Computed values

Calculations on InAlBSb3 [P3m1] with HSE yield a lowest zone-center optical phonon frequency (negative if imaginary) of 38.18 cm-1.
Calculations on Na4H3F [I4/mmm] with HSE yield a lowest zone-center optical phonon frequency (negative if imaginary) of 144.6 cm-1.
With GGA-PBEsol, we obtain for AgCu2Al [I4/mmm] a lowest zone-center optical phonon frequency (negative if imaginary) of 153.3 cm-1, a phonon resistivity ρ_ph perpendicular to c at T = 300 K of 4.957 uOhm cm, a phonon-limited resistivity along the c axis at 300 K of 6.375 uOhm cm, an electron-phonon coupling strength λ of 0.321 and a mean free path of electrons at 300 K of 15.64 nm.
With r2SCAN+D3(BJ), we obtain for SBr [Aea2] (at 2 GPa) a lowest zone-center optical phonon frequency (negative if imaginary) of 39.87 cm-1.
Calculations on CuPS3 [P42/mnm] (+2.4% uniaxial strain along [001]) with r2SCAN+D4 yield a lowest zone-center optical phonon frequency (negative if imaginary) of 43.32 cm-1, a mean electronic dielectric constant ε_∞ of 6.780 and a directionally averaged long-wavelength refractive index of 2.604.
Calculations on Ga2Al3P2Sb3 [R3m] (at 6 GPa) with PET-OMAD-S (machine-learned potential) yield a lowest zone-center optical phonon frequency (negative if imaginary) of 29.70 cm-1.
With r²SCAN, we obtain for Ga7As4Sb3 [R3m] (at 4 GPa) a lowest zone-center optical phonon frequency (negative if imaginary) of 30.72 cm-1.
Calculations on RuNiGaSi [Pmmm] with GGA-PBEsol yield a lowest zone-center optical phonon frequency (negative if imaginary) of 107.2 cm-1.